Within OFR2, TiPdGe (Pnma) (at 10 GPa) is found to have a calculated band-gap energy of 0.0 eV.
TaPtCoZn (F$\bar{4}$3m, #216) was studied in rMS-RPBEl (remark: not the ground state), where its net spin moment equals 0.5 μB per atom.
Sr4AuZn3 (Pmm2) was studied in PET-MAD-S 1.6 (machine-learned potential), where its lowest ω$_{opt}$(Γ) (< 0 if imaginary) equals 46.06 1/cm.
Within LAK, AgAu$_2$CuIn$_2$ (P3m1, #156) is found to have a near-Fermi-level density of states (DOS, window half-width ≈ 0.2 eV) of 0.238 states/eV per atom.
Within GGA-PBEsol, Ag$_4$TeSe$_2$ (P1, #1) (+2% uniaxial strain parallel to [100]) is found to have a near-Fermi-level density of states (DOS, window half-width ≈ 0.4 eV) of 0.169 states/eV per atom, an E(ε) − E(0) of 0.418 meV atom⁻¹ and a uniaxial stress σ (positive in tension) of 0.288 GPa.
Fe$_2$Mn$_3$Pd$_4$ (C2/m, #12) was studied in PET-OMat-S (machine-learned potential) (remark: not the ground state), where its bulk elastic modulus equals 66 GPa.
Within GGA-PBEsol, TiCo3 (I4/mmm) is found to have a net spin moment of 0.7 μB per atom.
UNiSn$_5$ (P4/mmm, #123) was studied in r²SCAN, where its near-Fermi-level density of states (DOS, window half-width ≈ 0.2 eV) equals 0.645 states/eV per atom, its DOS spin polarization near E$_F$ equals 14.85 % and its highest spin magnetic moment among all atomic sites equals 2.536 Bohr magnetons.